## tetragonal Fe4Pd5Cu (space group P4/mmm)
r2SCAN with spin–orbit coupling results
magnetocrystalline anisotropy constant: 0.25 MJ/m³
E_MAE: 0.053 meV per magnetic atom
anisotropy field: 0.51 T
magnetic hardness parameter √(K/(μ₀M_s²)): 0.46
upper bound on (BH)_max: 288 kJ/m³

## ZrTi3Fe4 (space group P4/mmm)
r2SCAN with spin–orbit coupling results
magnetocrystalline anisotropy constant: 0.15 MJ/m³
E_MAE: 0.021 meV per magnetic atom
anisotropy field: 1.5 T
magnetic hardness parameter √(K/(μ₀M_s²)): 1.76
upper bound on (BH)_max: 12 kJ/m³

## tetragonal VCrMn2 (space group P4/mmm)
r2SCAN with spin–orbit coupling results
magnetocrystalline anisotropy constant: -0.012 MJ/m³
E_MAE: -0.0011 meV per magnetic atom

## V2Zn (space group P21/m)
r2SCAN with spin–orbit coupling results
magnetocrystalline anisotropy constant: 0.085 MJ/m³
E_MAE: 0.022 meV per magnetic atom
anisotropy field: 0.62 T
magnetic hardness parameter √(K/(μ₀M_s²)): 0.95
upper bound on (BH)_max: 24 kJ/m³

## MgCr2Ir3 (space group P4/mmm)
r2SCAN with spin–orbit coupling results
magnetocrystalline anisotropy constant: -5.13 MJ/m³
E_MAE: -1.4 meV per magnetic atom

## CrNiPt2 (space group Pmmm)
r2SCAN with spin–orbit coupling results
magnetocrystalline anisotropy constant: 6.58 MJ/m³
E_MAE: 1.1 meV per magnetic atom

## orthorhombic Sc2CrTeO8 (space group Cmmm)
r2SCAN with spin–orbit coupling results
magnetocrystalline anisotropy constant: 0.21 MJ/m³
E_MAE: 0.18 meV per magnetic atom

## tetragonal Fe13Co3 (space group P4/mmm)
r2SCAN with spin–orbit coupling results
magnetocrystalline anisotropy constant: -0.026 MJ/m³
E_MAE: -0.0019 meV per magnetic atom

## orthorhombic TlMnVS3 (space group Cmcm)
r2SCAN with spin–orbit coupling results
magnetocrystalline anisotropy constant: 0.064 MJ/m³
E_MAE: 0.025 meV per magnetic atom

## tetragonal BaMnF4 (space group I4_1/amd)
r2SCAN with spin–orbit coupling results
magnetocrystalline anisotropy constant: 0.025 MJ/m³
E_MAE: 0.019 meV per magnetic atom

## VPd8 (space group I4/mmm)
r2SCAN with spin–orbit coupling results
magnetocrystalline anisotropy constant: 0.10 MJ/m³
E_MAE: 0.084 meV per magnetic atom

## hexagonal Nb3VS6 (space group P6_322)
r2SCAN with spin–orbit coupling results
magnetocrystalline anisotropy constant: -0.020 MJ/m³
E_MAE: -0.022 meV per magnetic atom